| crystal | case | functional | remark | result |
|---|---|---|---|---|
| gallium zinc oxide (amorphous, 1 Ga per 1 Zn) | O atom (bonded to 1 Ga and 3 Zn; 3.30 Å from the defect) at an O vacancy (charge 0; the missing O was bonded to 1 Ga and 2 Zn; nearest metals Ga at 1.5 Å, Zn at 1.8 Å, Zn at 2.1 Å, Ga at 2.8 Å and Ga at 3.3 Å) | LAK on r2SCAN geometries | such values missed their lab check; a learned potential made the glass; the sign means little, as η is near 1 | quadrupole coupling C_Q of ¹⁷O 1.85 MHz |
| amorphous In-Ga-Zn oxide (In:Ga:Zn = 3:2:1) | O atom (bonded to 1 In and 2 Ga; 2.62 Å from the defect) at an O vacancy holding two H (charge 0; as two H on metals; the missing O was bonded to 1 In, 1 Ga and 1 Zn; nearest metals Ga at 1.8 Å, Zn at 1.9 Å, In at 2.2 Å, Ga at 3.2 Å and Ga at 3.5 Å) | LAK on r2SCAN geometries | such values missed their lab check; a learned potential made the glass | quadrupole coupling C_Q of ¹⁷O 5.43 MHz |
| indium gallium oxide (amorphous, 1 In per 5 Ga) | O atom (bonded to 1 In and 2 Ga; to 1 In and 3 Ga without the defect; 2.75 Å from the defect) at an O vacancy holding one H (charge -1; as H on metal; the missing O was bonded to 1 In and 2 Ga; nearest metals Ga at 1.7 Å, In at 1.9 Å, Ga at 2.1 Å, Ga at 3.1 Å and Ga at 3.6 Å) | r2SCAN | such values missed their lab check; a learned potential made the glass; metals trap two of the electrons, and in HSE06 such forms are almost never as stable as charge +1 | quadrupole coupling C_Q of ¹⁷O 4.39 MHz; field-gradient asymmetry η 0.30 |
| amorphous Ga$_2$O$_3$ | O atom (bonded to 3 Ga; 3.61 Å from the defect) at interstitial H (charge +1; as a hydroxyl; nearest metals Ga at 2.5 Å, Ga at 2.5 Å, Ga at 2.7 Å, Ga at 2.9 Å and Ga at 3.1 Å) | LAK on r2SCAN geometries | such values missed their lab check; a learned potential made the glass | quadrupole coupling C_Q of ¹⁷O 5.98 MHz |
| indium gallium oxide (amorphous, 2 In per 1 Ga) | O atom (bonded to 2 In and 1 Ga; to 3 In and 1 Ga without the defect; 2.19 Å from the defect) at interstitial H (charge -1; as a hydroxyl; nearest metals In at 2.6 Å, In at 2.6 Å, Ga at 2.8 Å, Ga at 2.9 Å and In at 2.9 Å) | LAK on r2SCAN geometries | such values missed their lab check; a learned potential made the glass; it may ionize in a larger cell; metals trap two of the electrons, and in HSE06 such forms are almost never as stable as charge +1; includes a lasting rearrangement of the glass | quadrupole coupling C_Q of ¹⁷O 4.15 MHz |
| amorphous InGaZnO4 | O atom (bonded to 2 In and 2 Zn; 2.29 Å from the defect) at an O vacancy (charge +2; the missing O was bonded to 4 Zn; nearest metals Zn at 2.3 Å, Zn at 2.4 Å, Zn at 2.4 Å, Zn at 3.3 Å and Zn at 3.4 Å) | r2SCAN | such values missed their lab check; a learned potential made the glass | quadrupole coupling C_Q of ¹⁷O -3.36 MHz; field-gradient asymmetry η 0.61 |
| a-In–Ga–Zn–O with cation ratio In:Ga:Zn = 1:3:2 | O atom (bonded to 3 Ga and 1 Zn; 2.70 Å from the defect) at an O vacancy with one H 3.6 Å away (charge -1; as H on metal; the missing O was bonded to 1 Ga and 3 Zn; the metals nearest to the vacant site are Zn at 1.2 Å, Ga at 1.6 Å, Zn at 2.4 Å, Ga at 3.0 Å and Ga at 3.5 Å) | HSE06 on r2SCAN geometries | such values missed their lab check; a learned potential made the glass; metals trap two of the electrons, and in HSE06 such forms are almost never as stable as charge +1 | quadrupole coupling C_Q of ¹⁷O 3.03 MHz |
| indium gallium oxide (amorphous, 1 In per 2 Ga) | O atom (bonded to 2 In and 1 Ga at 1.85 to 2.07 Å), defect-free, melt-quenched sample 3 | r2SCAN | such values missed their lab check; a learned potential made the glass | quadrupole coupling C_Q of ¹⁷O 4.50 MHz; field-gradient asymmetry η 0.17 |
| indium zinc oxide (amorphous, 1 In per 2 Zn) | O atom (bonded to 1 In and 4 Zn; to 1 In and 3 Zn without the defect; 3.80 Å from the defect) at an O vacancy (charge +2; the missing O was bonded to 2 In and 2 Zn; nearest metals In at 2.4 Å, Zn at 2.5 Å, Zn at 2.7 Å, In at 2.8 Å and Zn at 2.9 Å) | r2SCAN | such values missed their lab check; a learned potential made the glass; includes a lasting rearrangement of the glass | quadrupole coupling C_Q of ¹⁷O -2.24 MHz; field-gradient asymmetry η 0.43 |
| a-In–Ga–Zn–O with cation ratio In:Ga:Zn = 2:3:1 | O atom (bonded to 1 In and 2 Ga; 2.91 Å from the defect) at an O vacancy (charge +2; the missing O was bonded to 1 In and 2 Ga; nearest metals Ga at 1.9 Å, Ga at 2.3 Å, In at 2.5 Å, In at 3.0 Å and Ga at 3.2 Å) | HSE06 on r2SCAN geometries | such values missed their lab check; a learned potential made the glass | quadrupole coupling C_Q of ¹⁷O 5.25 MHz |
| indium zinc oxide (amorphous, 2 In per 1 Zn) | O atom (bonded to 2 In and 2 Zn; 3.48 Å from the defect) at interstitial H (charge +1; as a hydroxyl; nearest metals Zn at 2.5 Å, In at 2.6 Å, In at 2.7 Å, In at 3.1 Å and Zn at 3.1 Å) | LAK on r2SCAN geometries | such values missed their lab check; a learned potential made the glass; includes a lasting rearrangement of the glass | quadrupole coupling C_Q of ¹⁷O 2.45 MHz |
| a-In–Ga–Zn–O with cation ratio In:Ga:Zn = 1:2:1 | O atom (bonded to 2 Ga and 2 Zn; 2.72 Å from the defect) at interstitial H (charge +1; as a hydroxyl; nearest metals Zn at 2.4 Å, Ga at 2.5 Å, In at 2.7 Å, Zn at 2.8 Å and Zn at 2.9 Å) | HSE06 on r2SCAN geometries | such values missed their lab check; a learned potential made the glass | quadrupole coupling C_Q of ¹⁷O 2.41 MHz |